Calculated properties

## pristine Rh(111), ordered monolayer of the thiol C10H5F17S (R-SH → RS* + ½ H2, R = 1H,1H,2H,2H-perfluorodecyl), coverage 3.22 molecules nm⁻², 2 per surface cell
optB88-vdW on rev-vdW-DF2 geometries results
remark: this kind of calculation missed its lab check; such changes were mostly too negative; noisy by about 0.05 eV
work function shift ΔΦ on coating: -0.08 eV

## uncoated beta-Ga2O3(010), ordered monolayer of the amine C4H11N (R-NH2 → RNH2*, R = butyl), coverage 4.37 molecules nm⁻², 3 per surface cell
BEEF-vdW on rev-vdW-DF2 geometries results
remark: this kind of calculation missed its lab check; such changes were mostly too negative; includes a rearrangement of the surface
vacuum level shift ΔE_vac on coating, excluding band bending: -2.44 eV

## bare CoSi2(111), ending in a Si-Co-Si trilayer, ordered monolayer of the thiol C10H5F17S (R-SH → RS* + ½ H2, R = 1H,1H,2H,2H-perfluorodecyl), coverage 2.34 molecules nm⁻², 2 per surface cell
r²SCAN+rVV10 on rev-vdW-DF2 geometries results
remark: this kind of calculation missed its lab check; such changes were mostly too negative
work function shift ΔΦ on coating: -0.42 eV

## clean monoclinic WO3(001), ordered monolayer of the carboxylic acid C7HF5O2 (R-COOH → RCOO* + H*, R = pentafluorophenyl, H* on a surface anion), coverage 1.84 molecules nm⁻², 1 per surface cell
r²SCAN+rVV10 on rev-vdW-DF2 geometries results
remark: this kind of calculation missed its lab check; such changes were mostly too negative; protons moved, so the layer isn't quite the equation's product
vacuum level shift ΔE_vac on coating, excluding band bending: -0.83 eV